Compound, Space group, Theory, Density of states N(E) averaged over approximately EF ± 0.4 eV [states/eV per atom]
SrMgNiPdSi2, "P2/m, #10", PBEsol, 0.443